First-principles data

Crystal	Space group	System	Theory	Remark	Result	experiment
defect stannite zinc gallium selenide	-	-	PBEsol	doubtful	static dielectric constant κ 11.3	-
MgRh2PtB	P4/mmm	-	SevenNet-l3i5 (machine-learned potential)	-	lowest optical-branch frequency at the BZ center (negative for an imaginary mode) 42.12 1/cm	-
Bi2GeO5	No. 36	+3% biaxial strain in the (001) plane	r²SCAN+rVV10	-	calculated band gap 3.12 eV	Bi2GeO5 (orthorhombic, Cmc21): optical gap = 3.35 eV (powder, nanostructure, from absorption edge near 370 nm, nanosheet microflowers, UV-vis diffuse reflectance)
Zn3Cu	No. 47	-	HSE06	doubtful: it relaxed to a cell whose proportions differ from the given one's by over 8%	lowest optical-branch frequency at the BZ center (negative for an imaginary mode) 114.0 1/cm	-
AuSnSb	No. 156	-	HSE12s	-	lowest optical-branch frequency at the BZ center (negative for an imaginary mode) 81.71 1/cm	-
Ni2InSn	No. 123	-	SCAN	doubtful: it includes the strain energy of another functional's geometry	ΔEf -0.02 eV per atom	-
MgTaRh2	No. 139	-	PET-OMat-S (machine-learned potential)	-	ΔEf -0.57 eV per atom	-
KNaZn2Sb2	No. 164	-	PBEsol on HSE06 bands+SOC	-	isotropically averaged hole mobility (T = 300 K) 393.4 cm²/(V s); mobility of holes parallel to the basal plane at T = 300 K 572.8 cm²/(V s); hole mobility parallel to c at T = 300 K 34.64 cm²/(V s)	-
AlYSn2	No. 139	-	PET-OMat-S (machine-learned potential)	-	lowest optical-branch frequency at the BZ center (negative for an imaginary mode) 81.69 1/cm	-
CsSrIrH6	No. 216	-	PBEsol	-	Voigt–Reuss–Hill shear modulus 4.43 GPa; Young's modulus (Voigt–Reuss–Hill average) 12.70 GPa; stiffness matrix element C11 52.55 GPa; stiffness matrix element C12 22.57 GPa; stiffness matrix element C44 1.31 GPa	-
Ba3AsBr3	Pm-3m	on the lattice of Sr3AsBr3	HSE06	-	calculated minimum direct energy gap 1.109 eV	-
CdZnSeTe	No. 156	-	PET-OMat-S (machine-learned potential)	-	V/N 29.8 Å³/atom	-
Rb4RhO4	No. 12	-	HSE06	-	ΔEf -1.10 eV per atom	-
Pt3Pd3Ag3In2Ga	No. 35	-	LDA	doubtful: it includes the strain energy of another functional's geometry	ΔEf -0.31 eV per atom	-
In2AlGaTe2Se2	No. 1	-	HSE06	-	V/N 30.4 Å³/atom	-
antiperovskite Sr3SnO	Pm-3m	-	r²SCAN	-	Voigt–Reuss–Hill shear modulus 39.50 GPa; Young's modulus (Voigt–Reuss–Hill average) 93.31 GPa; stiffness matrix element C11 96.79 GPa; stiffness matrix element C12 24.74 GPa; stiffness matrix element C44 42.01 GPa; frequency of the highest optical mode at Γ in the computed cell 253.2 1/cm	-